IrCoTi<sub>2</sub>Y in I4mm, no. 107 was studied in r²SCAN, where its Y 4d projected DOS at the Fermi level (states/eV per Y atom) equals 0.70, its Ti 3d projected DOS at the Fermi level (states/eV per Ti atom) equals 0.80, its Co 3d projected DOS at the Fermi level (states/eV per Co atom) equals 0.27 and its Ir 5d projected DOS at the Fermi level (states/eV per Ir atom) equals 0.18.
La2Sn3 in P4/mbm was studied in r²SCAN, where its La 5d projected DOS at the Fermi level (states/eV per La atom) equals 0.52, its La 4f projected DOS at the Fermi level (states/eV per La atom) equals 0.11, its Sn 5s projected DOS at the Fermi level (states/eV per Sn atom) equals 0.050 and its Sn 5p projected DOS at the Fermi level (states/eV per Sn atom) equals 0.26.
AgLa<sub>4</sub> in I4/mmm, no. 139 was studied in r²SCAN, where its La 5d projected DOS at the Fermi level (states/eV per La atom) equals 0.81, its La 4f projected DOS at the Fermi level (states/eV per La atom) equals 0.093 and its Ag 4d projected DOS at the Fermi level (states/eV per Ag atom) equals 0.051.
Rh<sub>3</sub>Ba<sub>2</sub> in Fdd2, no. 43 was studied in r²SCAN, where its Ba 5d projected DOS at the Fermi level (states/eV per Ba atom) equals 0.22 and its Rh 4d projected DOS at the Fermi level (states/eV per Rh atom) equals 1.23.
YHf2Co9 in R-3m was studied in r²SCAN, where its Y 4d projected DOS at the Fermi level (states/eV per Y atom) equals 0.48, its Hf 5d projected DOS at the Fermi level (states/eV per Hf atom) equals 0.56 and its Co 3d projected DOS at the Fermi level (states/eV per Co atom) equals 1.14.
IrLa in Pnma, no. 62 was studied in r²SCAN, where its La 5d projected DOS at the Fermi level (states/eV per La atom) equals 0.16, its La 4f projected DOS at the Fermi level (states/eV per La atom) equals 0.027 and its Ir 5d projected DOS at the Fermi level (states/eV per Ir atom) equals 0.25.
Mn<sub>4</sub>CaP<sub>12</sub> in Im-3, no. 204 was studied in r²SCAN, where its Ca 3d projected DOS at the Fermi level (states/eV per Ca atom) equals 0.031, its Mn 3d projected DOS at the Fermi level (states/eV per Mn atom) equals 0.79 and its P 3p projected DOS at the Fermi level (states/eV per P atom) equals 0.10.
Within r²SCAN, ZnNi<sub>3</sub>Hf<sub>2</sub> in P4mm, no. 99 is found to have a Hf 5d projected DOS at the Fermi level (states/eV per Hf atom) of 0.45, a Ni 3d projected DOS at the Fermi level (states/eV per Ni atom) of 0.28 and a Zn 3d projected DOS at the Fermi level (states/eV per Zn atom) of 0.006.